HSE06-D3(BJ)//r2SCAN+rVV10 predicts that the etch step (*O)SiF3 + CF3(g) → *OCF3 + SiF3(g) (CF3• breaking the last Si-O back bond, from the O side; once the site has reacted with 2 HF) on amorphous SiO2 surface with an F coverage of 4.1 nm⁻² (initial first coordination shell of one Si: F at 1.56, 1.57, 1.57 Å and O at 1.60 Å, in-plane cell area 1.45 nm²) (remark: not checked against measurements; one patch of a glass that a learned potential made; one site of one small amorphous model; the surface is metastable, as it has a lower form) has a reactant adsorption energy before reaction (negative means binding) of -0.18 eV and a ΔE (separated reactants → separated products) of 1.43 eV.